DFT results

Al₂SbAs (Cmmm, No. 65), (3+3) SL; PBEsol; formation energy: -0.2 eV/atom
Rh4Ni (I4/mmm); MACE-MPA-0 (machine-learned potential); volume: 14 Å³/atom
PbSnW₆ (Pm3̄, No. 200), (1+1) SL; PET-OMAD-S (machine-learned potential); shear modulus (Hill average): 100.1 GPa; Young's modulus (Hill average): 264.0 GPa; highest zone-centre vibration of the computed cell: 212.1 cm⁻¹; Poisson's ratio (Hill average): 0.319; longitudinal speed of sound in a polycrystal: 4.616 km/s; transverse speed of sound in a polycrystal: 2.381 km/s
RuFeN₄ (P2₁2₁2, No. 18), (2+2) SL; r2SCAN; density of states within about 0.4 eV of the Fermi level: 0.573 states/eV per atom
CdPb₂Se₃ (Immm, No. 71); r2SCAN; volume: 27 Å³/atom
In₂BrCl (Pmmm, No. 47), (3+3) SL; HSE06 (remark: doubtful: the result may have an error that comes from the set-up or the analysis); electron effective mass: 0.30 m_e
tungsten diboride (R3̄m, No. 166); LDA (remark: doubtful: it includes the strain energy of another functional's geometry); formation energy: -0.4 eV/atom
AlGaSnBi2 (P4/nmm), 1 + 1 superlattice; r2SCAN (remark: doubtful: this method may have relaxed the cell to another structure than the given one); volume: 29 Å³/atom
NiAs-type IrSn (P63/mmc); WC; reflectance at 589 nm: 58.88 %; refractive index at 589 nm: 2.071; extinction coefficient at 589 nm: 3.274; refractive index at 193 nm: 1.376; extinction coefficient at 193 nm: 2.371
ZnAsP (I2₁2₁2₁, No. 24); r2SCAN; volume: 20 Å³/atom
BaSrMg2O8 (C2), 2 + 2 superlattice; HSE06; hole mass (harmonic mean over directions): 2.244 m_e
BaHOCl (P6₃mc, No. 186); PBEsol; formation energy: -2.2 eV/atom [observed: BaCl2Ba(OH)2 (phase not stated): formation enthalpy -1824.4 kJ/mol, or -2.3636 eV/atom (298 K)]
D03 W₃Ta; EAM (force field); volume: 16 Å³/atom
SiS2, sheet, two layers, turned 180°, S over S; HSE06+D3; calculated band gap: 2.2 eV
Pt₂Ag₃Ti₃ (R3̄m, No. 166), (1+1) SL; MS2 (remark: doubtful: it includes the strain energy of another functional's geometry); formation energy: -0.2 eV/atom
Fe3Ge (Pm-3n); PBEsol; density: 8.534 g/cm³; mean distance to the nearest neighbour: 2.336 Å; lattice constant a: 4.538 Å; mean distance from Ge to its 12 nearest neighbours: 2.537 Å
aluminium diboride (P6/mmm, No. 191); LDA; density of states within about 0.4 eV of the Fermi level: 0.120 states/eV per atom
Ni₂ZrHfSi₂Ge₂ (Pm, No. 6), (2+2) SL; r2SCAN; density of states within about 0.4 eV of the Fermi level: 0.589 states/eV per atom
Ti2Pd3Pt3 (R-3m), 1 + 1 superlattice; r2SCAN (remark: doubtful: the average over energy may be far from the value at the Fermi level itself, and can even change the other way); density of states within about 0.4 eV of the Fermi level: 0.626 states/eV per atom
ZnRbP (P6₃/mmc, No. 194); HSE06; volume: 27 Å³/atom
A15 SnV₃; PBEsol; density of states within about 0.4 eV of the Fermi level: 1.377 states/eV per atom
Nb₂Te₂Se (C2/m, No. 12); r2SCAN; mean distance from Se to its 4 nearest neighbours: 2.681 Å
CrMnTi₄ (Cmmm, No. 65), (1+1) SL; TPSS; formation energy: -0.1 eV/atom
MgAs₂ (I4₁22, No. 98); HSEsol; electron effective mass: 0.15 m_e